Computed values

- Ga$_{6}$Te$_{4}$SeS, neutral Te vacancy (site 4 of 4) in a sheet, 60-atom cell: HSE06 height between the outermost atoms 5.742 Å, mean outward shift of the defect site's first shell of neighbours -0.256 Å, largest shift of a host atom 0.639 Å
- Y-Hf-Ni compound YHf$_{2}$Ni$_{9}$ in C2/m, monoclinic, neutral Ni vacancy (site 2 of 3), 36-atom cell: r²SCAN mean outward shift of the defect site's first shell of neighbours 0.018 Å, largest shift of a host atom 0.191 Å
- LiSr3Be3B3O9F4 in R3m, Cl substituting for F (3-fold site), 1 in 8: HSE06 (remark: doubtful: it includes the strain energy of another functional's geometry) substitution energy 4.56 eV
- Y-Ru-Ir compound Y$_{5}$RuIr$_{4}$ in P4/mmm, tetragonal: LDA (remark: doubtful: it includes the strain energy of another functional's geometry) formation energy -0.68 eV per atom
- double perovskite MgLa$_{2}$IrO$_{6}$, (010) facet, 11.2 Å film: HISS (remark: doubtful: this k-mesh is coarse for a metal) ionization energy 5.96 eV
- HfZr2TiN4 in C2/m, (010) surface, 7.9 Å film: PBEsol work function 3.19 eV
- Mn6GeSn in Pm-3: PBEsol+DMFT largest lasting moment of a d shell in the paramagnet 3.433 μB, largest instantaneous moment of a d shell 3.605 μB
- L12 AuCu3 in Pm-3m, Re substituting for Au, 1 in 8: HSE06 substitution energy 2.56 eV
- InAlP$_{2}$ (indium aluminum phosphide) in Pmm2, orthorhombic, neutral Cu at an interstitial site, 24-atom cell: PBEsol largest shift of a host atom 0.099 Å
- LaY2In3 in P4/mmm: PBEsol volume 26.6 Å³ per atom
- GeBi2Te4 in R-3m, Re substituting for Bi, 1 in 8: PET-OMat-S (machine-learned potential) (remark: doubtful: it includes the strain energy of another functional's geometry) substitution energy 2.21 eV
- ZrMoN$_{2}$ (zirconium molybdenum nitride) in Pnma, orthorhombic, (010) facet, 4.5 Å film: r²SCAN density of states within about 0.2 eV of the Fermi level 0.576 states/eV per atom